Calculated properties

SrY4Si3O13 (P63) | HSE06 | calculated bandgap energy 6.49 eV
Cu5AuGa2Al4O12 (P2/m) | DD-r2SCANH with spin-orbit coupling | calculated bandgap energy 3.26 eV